a single interstitial Al atom in a-TaC (relaxed from the largest voids, mean over sites) was studied in RPBE on r²SCAN geometries (remark: not checked against measurements; a learned potential made the glass; the glass settled further at some sites), where its solution energy (against bulk Al) equals -0.33 eV.
The point defect O<sub>i</sub> in ruthenium monosilicide (space group Pm-3m) (most stable site, O taken from H2O with release of H2) was studied in RPBE on rescaled r²SCAN geometries (remark: not checked against measurements), where its solution energy (without zero-point energy) equals 4.36 eV and its solution energy (with zero-point energy from r2SCAN) equals 4.14 eV.
One F atom captured by the N monovacancy in tungsten mononitride (space group Pm-3m) (F next to 4 W and 8 N, including the vacancy's formation, F taken from HF with release of H2, removed N referred to the pure element) was studied in r2SCAN (remark: not checked against measurements), where its solution energy (without zero-point energy) equals 1.42 eV and its solution energy (with zero-point energy) equals 1.36 eV.
Within RPBE on r²SCAN geometries, interstitial Ni in Zr (space group P63/mmc) (remark: not checked against measurements) is found to have a solution energy (against bulk Ni) of 0.70 eV.